Computed values

CH2NH adsorbed on Mo/Si-terminated tetragonal MoSi2(110) was studied in RPBE//rev-vdW-DF2 (remark: the same calculation in rev-vdW-DF2 missed its lab check), where its energy of adsorption (negative = exothermic) equals -1.24 eV and its E_f [CH4(g)/NH3(g)/H2(g) reference] equals 1.22 eV. HfCp2Me2 adsorbed on amorphous HfO2 with 6.7 OH per nm² (associative (non-dissociative) adsorption at 0.84 nm⁻²) was studied in rev-vdW-DF2//r2SCAN+rVV10 (remark: not checked against measurements; one small patch, and a learned potential made the glass), where its adsorption energy, defined as E(adsorbate/surface) − E(surface) − E(free adsorbate) equals -1.01 eV. Al(C2H5)2F adsorbed on the Al-terminated RuAl(100) surface was studied in RPBE//rev-vdW-DF2 (remark: the same calculation in rev-vdW-DF2 missed its lab check), where its energy of adsorption (negative = exothermic) equals -1.01 eV and its formation energy (reference phases: Al(s), CH4(g), HF(g), H2(g)) equals 0.92 eV. Within r2SCAN+rVV10, C2H2 on a clean germanium (100) surface, p(2×2) reconstruction with asymmetric (buckled) dimers (associative (non-dissociative) adsorption at 0.78 nm⁻²) (remark: this method missed its lab check) is found to have an adsorption energy, defined as E(adsorbate/surface) − E(surface) − E(free adsorbate) of -2.05 eV. acetylacetone (enol) adsorbed on Ru(0001), with a quarter layer of O in hcp hollows (2×2) (associative (non-dissociative) adsorption at 0.99 nm⁻²) was studied in r2SCAN+rVV10 (remark: not checked against measurements), where its adsorption energy, defined as E(adsorbate/surface) − E(surface) − E(free adsorbate) equals -1.30 eV. the NH3/In0.5Ga0.5As(110) adsorption system with a bare substrate (associative (non-dissociative) adsorption at 0.69 nm⁻²) was studied in r2SCAN+rVV10 in VASP (remark: this method missed its lab check; the alloy is an ordered stand-in), where its adsorption energy, defined as E(adsorbate/surface) − E(surface) − E(free adsorbate) equals -1.29 eV. BuPO3H2 adsorbed on TiN(111), with a full layer of O in the places of the next N, and H on one O in three (coverage 0.62 per nm², intact) was studied in r2SCAN+rVV10 (remark: not checked against measurements; an idealized termination), where its adsorption energy, defined as E(adsorbate/surface) − E(surface) − E(free adsorbate) equals -1.63 eV. pyridine adsorbed on Si0.5Ge0.5(100)-(2×1), with one Cl on each dimer atom (associative (non-dissociative) adsorption at 0.82 nm⁻²) was studied in rev-vdW-DF2//r2SCAN+rVV10 (remark: not checked against measurements; one random arrangement of the alloy; a bond of the surface opens), where its adsorption energy, defined as E(adsorbate/surface) − E(surface) − E(free adsorbate) equals -0.55 eV. ZrCl4 adsorbed on bare InP(110) (coverage 0.68 per nm², intact) was studied in RPBE-D3//r2SCAN+rVV10 (remark: the same calculation in r2SCAN+rVV10 missed its lab check), where its adsorption energy, defined as E(adsorbate/surface) − E(surface) − E(free adsorbate) equals -1.20 eV. Within rev-vdW-DF2, adsorbed TiBr4 on bare Mo(110) (associative (non-dissociative) adsorption at 0.89 nm⁻²) (remark: the same calculation in r2SCAN+rVV10 missed its lab check; partly dissociated, with a bond stretched by over 18%; at best metastable, as a reacted form is lower in r2SCAN+rVV10) is found to have an adsorption energy, defined as E(adsorbate/surface) − E(surface) − E(free adsorbate) of -4.37 eV. Within RPA+rSE@PBEsol//r2SCAN+rVV10, AlCl3 adsorbed on α-cristobalite SiO2(101) with 4.9 Si-H per nm² (associative (non-dissociative) adsorption at 0.61 nm⁻²) (remark: not checked against measurements; counts from the monomer, though the vapour can be largely dimers) is found to have an adsorption energy, defined as E(adsorbate/surface) − E(surface) − E(free adsorbate) of -0.93 eV. Within ωB97M-V//r2SCAN+rVV10, phenol adsorbed on Si(100)-(2×1), with one H on each dimer atom (associative (non-dissociative) adsorption at 0.85 nm⁻²) (remark: not checked against measurements) is found to have an adsorption energy, defined as E(adsorbate/surface) − E(surface) − E(free adsorbate) of -0.41 eV. atomic F adsorbed on Ir(111), with a quarter layer of O in fcc hollows (2×2) (0.98 adsorbates per nm²) was studied in vdW-DF2 (remark: not checked against measurements), where its adsorption energy, defined as E(adsorbate/surface) − E(surface) − E(free adsorbate) equals -3.51 eV and its adsorption energy using one-half the total energy of free F2 as the zero equals -2.60 eV. the Mo(CO)6/Cu2O(111) adsorption system with a bare substrate (associative (non-dissociative) adsorption at 0.81 nm⁻²) was studied in r2SCAN+rVV10 (remark: not checked against measurements; partly dissociated, with a bond stretched by over 18%; a bond of the surface opens), where its adsorption energy, defined as E(adsorbate/surface) − E(surface) − E(free adsorbate) equals -1.41 eV. Within r2SCAN+rVV10//rev-vdW-DF2, the Si(CH3)3(OC(CH3)(CHC(CH3)(O))) adsorbate on the (0001) surface of cobalt (remark: the same calculation in rev-vdW-DF2 missed its lab check) is found to have an energy of adsorption (negative = exothermic) of -2.29 eV and an energy of formation from CH4(g), H2O(g), SiH4(g) and H2(g) of 4.16 eV. Within ωB97M-V//r2SCAN+rVV10, SiF4(ads) on surface-fluorinated monoclinic-phase ZrO2(-111) with 18.0 F per 100 Å² (associative (non-dissociative) adsorption at 0.75 nm⁻²) (remark: not checked against measurements; the surface is metastable, as it has a lower form) is found to have an adsorption energy, defined as E(adsorbate/surface) − E(surface) − E(free adsorbate) of -0.46 eV. Within RPBE//rev-vdW-DF2, AlH(CH3)I adsorbed on the Al-terminated Al3Ta(110) surface (remark: the same calculation in rev-vdW-DF2 missed its lab check) is found to have an energy of adsorption (negative = exothermic) of -1.39 eV and a formation energy (reference phases: Al(s), CH4(g), HI(g), H2(g)) of -1.29 eV. SiCl3OH adsorbed on Si-terminated Mo3Si(110) was studied in rev-vdW-DF2 (remark: this method missed its lab check), where its energy of adsorption (negative = exothermic) equals -0.58 eV and its energy of formation from H2O(g), SiH4(g), HCl(g) and H2(g) equals -3.86 eV. SiHCl3 on the hydroxylated (001) facet of anatase-phase TiO2 carrying 4.7 terminal OH groups per nm² (associative (non-dissociative) adsorption at 0.78 nm⁻²) was studied in rev-vdW-DF2//r2SCAN+rVV10 (remark: not checked against measurements; distant slab atoms move, so it may depend on the cell's size; the real surface's reconstruction is left out), where its adsorption energy, defined as E(adsorbate/surface) − E(surface) − E(free adsorbate) equals -0.55 eV. octafluorocyclobutane adsorbed on 4H-SiC(0001), with one OH on each top Si atom (coverage 1.02 per nm², intact) was studied in RPBE-D3//r2SCAN+rVV10 (remark: not checked against measurements; an idealized termination), where its adsorption energy, defined as E(adsorbate/surface) − E(surface) − E(free adsorbate) equals -0.22 eV. Within rev-vdW-DF2//r2SCAN+rVV10, HfCp2Me2 adsorbed on amorphous Al2O3 with 7.2 OH per nm² (associative (non-dissociative) adsorption at 0.90 nm⁻²) (remark: not checked against measurements; one small patch, and a learned potential made the glass; the surface is metastable, as it has a lower form) is found to have an adsorption energy, defined as E(adsorbate/surface) − E(surface) − E(free adsorbate) of -0.88 eV. H2O adsorbed on a free monolayer of MoS2, with one top S in 16 missing (coverage 0.72 per nm², intact) was studied in HSE06-D3//r2SCAN+rVV10 (remark: not checked against measurements), where its adsorption energy, defined as E(adsorbate/surface) − E(surface) − E(free adsorbate) equals -0.21 eV. adsorption of OH on Ta-terminated θ-TaN(0001) (bare) (associative (non-dissociative) adsorption at 1.12 nm⁻²) was studied in RPA@PBEsol//r2SCAN+rVV10 (remark: not checked against measurements; the surface is metastable, as it has a lower form; at best metastable, as a reacted form is lower in r2SCAN+rVV10), where its adsorption energy, defined as E(adsorbate/surface) − E(surface) − E(free adsorbate) equals -5.22 eV. Within optB88-vdW//rev-vdW-DF2, H2 adsorbed on Al-terminated θ-CuAl2(001) precovered with 2.7 (Cp) per nm² (1.83 nm² cell) (remark: the same calculation in rev-vdW-DF2 missed its lab check on clean surfaces) is found to have an energy of adsorption (negative = exothermic) of -0.11 eV. Within RPA@PBEsol//r2SCAN+rVV10, HNMe2 adsorbed on bare W(110) (associative (non-dissociative) adsorption at 0.88 nm⁻²) (remark: not checked against measurements) is found to have an adsorption energy, defined as E(adsorbate/surface) − E(surface) − E(free adsorbate) of -1.36 eV. Within RPBE-D3//r2SCAN+rVV10, the HCl/GaSb(110) adsorption system with a bare substrate (associative (non-dissociative) adsorption at 0.63 nm⁻²) (remark: the same calculation in r2SCAN+rVV10 missed its lab check) is found to have an adsorption energy, defined as E(adsorbate/surface) − E(surface) − E(free adsorbate) of -0.35 eV. AlF(CH3CH(CH2)CH3)2 adsorbed on the Al termination of γ-TiAl(110) was studied in rev-vdW-DF2 (remark: this method missed its lab check), where its energy of adsorption (negative = exothermic) equals -1.71 eV and its formation energy (reference phases: Al(s), CH4(g), HF(g), H2(g)) equals 2.09 eV. AlH2(N(CH3)2) adsorption on Al/Ni-terminated NiAl(110) was studied in optB88-vdW//rev-vdW-DF2 (remark: the same calculation in rev-vdW-DF2 missed its lab check), where its energy of adsorption (negative = exothermic) equals -2.34 eV and its formation energy (reference phases: Al(s), CH4(g), NH3(g), H2(g)) equals -0.19 eV. Within optB88-vdW//rev-vdW-DF2, H2 adsorbed on the Al-terminated Al3Ti(110) surface (remark: the same calculation in rev-vdW-DF2 missed its lab check) is found to have an energy of adsorption (negative = exothermic) of -0.06 eV. Within rev-vdW-DF2, CO2 adsorbed on the Si-terminated TaSi2(10-12) surface (remark: this method missed its lab check; the surface itself rearranges; some starts fell apart, so it may be short-lived) is found to have an energy of adsorption (negative = exothermic) of -0.66 eV and an E_f [H2O(g)/CH4(g)/H2(g) reference] of 1.33 eV. Within optB88-vdW//rev-vdW-DF2, Si3H8 adsorbed on Si-terminated CoSi2(111) precovered with 16.1 Si per nm² (1.12 nm² cell) (remark: the same calculation in rev-vdW-DF2 missed its lab check on clean surfaces) is found to have an energy of adsorption (negative = exothermic) of -0.59 eV and a weakening of adsorption relative to the clean surface (positive if weaker) of 0.04 eV. Within r2SCAN+rVV10//rev-vdW-DF2, cyclo[CH(SiCl3)CHCHCHCH] adsorbed on Si-terminated MnP-type RhSi(011) (axes b < a < c) (remark: the same calculation in rev-vdW-DF2 missed its lab check) is found to have an energy of adsorption (negative = exothermic) of -1.96 eV and an energy of formation from HCl(g), SiH4(g), CH4(g) and H2(g) of 2.12 eV.